DFT results

r²SCAN ΔSCF on r²SCAN+rVV10 geometries gives a surface Ru atom (bonded to 6 Al and 4 Ru, and to Cl of the adsorbate; 0.1 Å above the adsorbate-free surface's top heavy atom; one of 5 alike) beside reacted TiCl4 (split into Cl3Ti (on Al and Ru) and Cl (on Al and Ru)) on RuAl(110) (clean surface) (coverage 1.00 × 10¹⁴ cm⁻²) (remark: its lab check passed, but had no case like this; other products may be lower) a Ru 3d5/2 binding energy shift relative to the substrate peak of -0.03 eV, an initial-state contribution to the Ru 3d5/2 core-level shift relative to the substrate peak of 0.14 eV and a final-state component of the Ru 3d5/2 CLS (referenced to the substrate line) of -0.17 eV.